Calculated properties

Formula, Symmetry, Case, Theory, Remark, Result
beta-Si₃N₄, P6₃/m, "Sn_Si defect, charge -1, spin 1/2, about Cs symmetry, nucleus: Si with 4 N at 1.69 to 1.77 Å, 3.0 Å from the atom with the most spin, mean of 2 alike", PBEsol on HSE06 geometries, this charge is never the stable one; the isotropic part lacks core polarization, isotropic hyperfine constant a(²⁹Si) -3.59 MHz; b(²⁹Si) (A∥ = a + 2b) -1.09 MHz
bare Ru(0001), -, "N atom (in C6H6N; bonded to H and C, and to Ru of the surface) of the adsorbed product of the step aniline → NHPh* + H* (aniline dissociates at a bond to H), coverage 0.99 per nm²", r2SCAN+rVV10, the product may have lower forms, nitrogen–hydrogen bond length 1.02 Å; nitrogen–carbon bond length 1.36 Å; adsorbate–surface N–Ru bond length 2.12 Å; vertical distance above the highest heavy atom of the adsorbate-free surface 2.2 Å
amorphous InGaZnO4 of low density (5.53 g/cm³), -, "Zn atom (bonded to 4 O at 1.91 to 2.03 Å) (the lower in coupling of 2 such), defect-free, quenched sample 1", r2SCAN with semicore states, such values missed their lab check; a learned potential made the glass, electric quadrupole interaction constant C_Q(⁶⁷Zn) -23.4 MHz
a shorted capacitor of wurtzite GaN (0001) between NiAl(110) electrodes, -, "8 cation planes thick, CsCl-type NiAl strained to fit the film, abrupt single-domain model", HSE06 band edges on the r2SCAN+rVV10 line-up, "this method missed its lab check; a band edge is near the Fermi level in r2SCAN+rVV10, so carriers may spill into the film; in GaN, electron barriers came out too high and hole barriers too low", electron barrier height for polarization directed away from the interface 0.67 eV; electron Schottky barrier height with polarization pointing toward the interface 1.52 eV; EF − EV at the interface that the polarisation points away from 2.58 eV; EF − EV at the interface that the polarisation points towards 1.73 eV
m-ZrO₂, -, "Zrᵢ defect, charge +1, spin 1/2, about C1 symmetry, nucleus: Zr with 7 O at 2.13 to 2.29 Å and 1 Zr at 2.76 Å, 2.76 Å from the atom with the most spin", r2SCAN on HSE06 geometries, "hardly checked against measurements for such a metal; the orbital term is left out, and may be large; the isotropic part lacks core polarization; in a test radical the isotropic part was over 25% off the all-electron value", axial hyperfine parameter b of ⁹¹Zr (defined by A∥ = a + 2b) -12.9 MHz
"amorphous SiO₂ dried to 1.4 free OH per nm², with strained Si atoms exposed", -, "reaction HfCl4 → HfCl3* + Cl* at a full inhibitor layer of aniline (bound by aniline → C6H6N* + H*; 1.4 per nm²), in-plane cell area 1.45 nm²", optB88-vdW//r2SCAN+rVV10, not checked against measurements; an unconfirmed saddle; one patch of a glass that a learned potential made; the slab has a lower form, "ETS − E(separated reactants) 0.01 eV; energy barrier with respect to the adsorbed state 1.19 eV; change in transition-state energy due to the inhibitor (inhibited − uninhibited, most favorable site on each) 0.87 eV"
free-standing (100) slab of nonpolar orthorhombic (Pbcn) HfO₂ with 6 cation layers, -, "indexed using lattice parameters 4.9, 5.7 and 5.2 Å, applied biaxial strain of +1.5%, nothing adsorbed", LDA on r2SCAN+rVV10 geometries, not checked against measurements, "surface formation energy (mean of both faces, relative to the equally strained crystal) 1.98 J m-2; ΔE vs. unstrained bulk m-phase (P21/c) 834.0 meV per cation; energy of the corresponding bulk at the same strain with respect to unstrained monoclinic (P21/c) bulk 204.6 meV per cation; vacuum-level difference ΔE_vac between the two sides (absolute value) 0.00 eV"
interstitial H in a non-crystalline In-Ga-Zn mixed oxide (In:Ga:Zn = 5:1:6 by moles of metal), -, "charge state 0, H bonded to two Zn atoms (1.68 and 1.99 Å), closest O 2.35 Å away from H", r²SCAN, a learned potential made the glass, net atomic charge of H from Bader analysis -0.26 e
otherwise chlorine-covered silicon (001)-(2×1) surface with SB steps in the rebonded configuration, -, "reaction CH3* + H* → CH4(g) (recombinative desorption) at two neighbouring rebonded atoms at a step's foot (Si-CH3 and Si-H), in-plane supercell area 4.73 nm²", transition-state theory on HSE06-D3(BJ)//r2SCAN+rVV10 with a CCSD(T) cluster correction, "r2SCAN+rVV10 missed its lab check on barriers; a state with two lone dangling bonds may have a lower, spin-polarized form", lg(k/s⁻¹) at 400 °C -10.8; lg(k/s⁻¹) at 600 °C -5.2; lg(k/s⁻¹) at 800 °C -1.8; lg(k/s⁻¹) at 1000 °C 0.6
isolated system of one neutral calcium atom and one neutral tellurium atom, -, "state: lowest found, energy reference: free atoms", scalar-relativistic ωB97M-V, not checked against measurements, interatomic potential at 1.2 Å 85.23 eV; interatomic potential at 1.3 Å 58.48 eV; interatomic potential at 1.4 Å 40.01 eV; interatomic potential at 1.5 Å 27.66 eV; interatomic potential at 1.6 Å 19.18 eV; interatomic potential at 1.8 Å 8.396 eV
2D Ga₂Se₃ monolayer of the α-In₂Se₃ structure type, -, "-1% equibiaxial strain, relaxation seeded with a polar structure, top/bottom metal coordination 6/4", LDA, not checked against measurements, lattice parameter 3.698 Å; vertical distance between the topmost and bottommost atoms 6.29 Å; height of the middle anion above the metals' mean 0.371 Å; out-of-plane polarization P_2D (positive upward) -10.88 pC/m; electrostatic potential difference (top vacuum minus bottom vacuum) -1.229 V; mean in-plane 2D stress (positive if tensile) -1.40 N/m
MgO, -, "In_Mg defect, defect charge of +1", PBEsol (partly with r2SCAN force constants) + T-matrix, not checked against measurements; the defect's scattering is probably a little low; a weak resonance can come from the cell's size, resonant frequency of phonon–defect scattering 4.6 THz
"amorphous Si2N2O with 1.7 NH2, 3.4 OH and 3.4 NH per nm²", -, "reaction O-H* + MoOCl4 → O-MoOCl3* + HCl, 1.18 nm² cell", HSE06-D3(BJ)//r2SCAN+rVV10, not checked against measurements; its edge-sharing tetrahedra may be unusually reactive; one patch of a glass that a learned potential made; the slab has a lower form, "reaction energy including product desorption, relative to the separated reactants -0.67 eV"
Σ73 (830)[001] symmetric tilt grain boundary in fcc Al, -, -, PBEsol, the same calculation in r2SCAN missed its lab check, grain boundary energy 0.583 J m-2
gas-phase dissociative ionization e⁻ + AsHPh → AsH + Ph⁺ + 2 e⁻, -, -, B2GP-PLYP-D3(BJ)//ωB97X-D3(BJ), not checked against measurements, thermodynamic threshold energy at 0 K 11.24 eV
gas-phase reaction TiCpCl3 → TiCl3 + Cp, -, -, a collision-limit estimate on CCSD(T)//PBE0-D3(BJ) with Lindemann falloff, not checked against measurements, upper-limit log10 k (k in s⁻¹) at 300 °C with 100 Pa of N₂ as bath gas -10.5